First-principles data

Cd2ZnTe3 in P3m1, (11-20) surface, 4.5 Å film by MACE-MPA-0 (machine-learned potential) → specific surface energy 0.14 J/m^2
monoclinic CoRuSi2 in P21, #4, (1 0 0) slab, 9.1 Å film by DFT (PBEsol) → specific surface energy 2.69 J/m^2
wolframite-type ScTaO4 in P2/c, (001) surface, 7.7 Å film by DFT (PBE) → specific surface energy 1.35 J/m^2
trigonal rubidium iron molybdate in P-3m1, #164, (10-10) slab, 4.9 Å film by DFT-LDA → specific surface energy 1.97 J/m^2
α-lithium gallate, (11-20) slab, 7.2 Å film by DFT-LDA → specific surface energy 1.91 J/m^2
orthorhombic MoTiSi4 in F222, #22, (1 1 0) slab, 8.2 Å film by PET-OMat-S (machine-learned potential) → specific surface energy 2.32 J/m^2
scrutinyite (lead dioxide), (1 0 0) slab, 5.1 Å film by DFT (PBE) (remark: doubtful: it includes the strain energy of another functional's geometry) → specific surface energy 1.14 J/m^2
h-BN-type magnesium oxide, (11-20) slab, 8.8 Å film by DFT-LDA (remark: doubtful: it includes the strain energy of another functional's geometry) → specific surface energy 1.50 J/m^2 [measured: MgO (Fm-3m): surface energy 1.2 J/m² (298 K)]
ScAlO3 in C2/m, (001) surface, 6.4 Å film by RPBE (remark: doubtful: it includes the strain energy of another functional's geometry) → specific surface energy 0.83 J/m^2
β-cristobalite silica in I-42d, #122, (1 1 0) slab, 5.3 Å film by DFT (PBEsol) → specific surface energy 1.21 J/m^2 [measured: SiO2 (amorphous): mean surface energy 0.26 J/m² (siloxane (Si-O-Si) surface)]
trigonal TaNbC in P3m1, #156, (11-20) slab, 6.3 Å film by r2SCAN meta-GGA (remark: doubtful: it includes the strain energy of another functional's geometry) → specific surface energy 3.49 J/m^2
Ti2SiGe in P-6m2, (010) surface, 3.5 Å film by r2SCAN meta-GGA (remark: doubtful: it includes the strain energy of another functional's geometry) → specific surface energy 1.51 J/m^2
tetragonal CuLiH2 in I-42d, #122, (1 1 0) slab, 4.5 Å film by PBE+D3(BJ) (remark: doubtful: it includes the strain energy of another functional's geometry) → specific surface energy 0.94 J/m^2
rhombohedral CoIrSi4 in R-3m, #166, (11-20) slab, 7.7 Å film by SevenNet-l3i5 (machine-learned potential) → specific surface energy 1.32 J/m^2
rhombohedral AlGaAsSb in R3m, #160, (11-20) slab, 6.2 Å film by MACE-MPA-0 (machine-learned potential) → specific surface energy 0.49 J/m^2
orthorhombic AlMnVB2 in Amm2, #38, (0 1 0) slab, 4.4 Å film by DFT (PBEsol) (remark: doubtful) → specific surface energy 3.53 J/m^2
Ga2AlAs3 in Cm, (010) surface, 18.1 Å film by MACE-MPA-0 (machine-learned potential) → specific surface energy 0.62 J/m^2
4H hexagonal silver, (0001) slab, 7.3 Å film by DFT (PBEsol) → specific surface energy 0.97 J/m^2 [measured: Ag (Fm-3m): mean surface energy 1.13 J/m² (solid-vapor interface)]
Mg2ZnO3 in Immm, (001) surface, 18.1 Å film by PBE+D3(BJ) (remark: doubtful: it includes the strain energy of another functional's geometry) → specific surface energy 2.48 J/m^2
trigonal tellurium, (0001) slab, 5.9 Å film by r2SCAN meta-GGA → specific surface energy 0.29 J/m^2
monoclinic tungsten diphosphide, (1 0 0) slab, 7.4 Å film by DFT (PBEsol) → specific surface energy 1.81 J/m^2
orthorhombic SnZrS4 in Imma, #74, (1 1 0) slab, 5.1 Å film by DFT (PBE) (remark: doubtful: it includes the strain energy of another functional's geometry) → specific surface energy 0.30 J/m^2
tetragonal AgTh2 in I4/mcm, #140, (1 0 1) slab, 6.8 Å film by DFT (PBEsol) → specific surface energy 1.38 J/m^2
fct iron platinum, (1 1 0) slab, 7.6 Å film by DFT-LDA (remark: doubtful: it includes the strain energy of another functional's geometry) → specific surface energy 2.82 J/m^2